Calculations on a pair of substitutional Ta and Cl atoms on the Cu sublattice of copper (Cu) (Fm$\bar{3}$m) (108-site supercell, 2.48 Å apart, on lattice sites 2.53 Å apart, sharing 4 host neighbours) with PBEsol on rescaled r2SCAN geometries (remark: the same calculation in r2SCAN missed its lab check on indium's pairs in Cu and Ag; the interaction reaches far, so further shells and periodic images may matter) yield an E$_{bind}$ (> 0 attractive, < 0 repulsive) of 0.064 eV.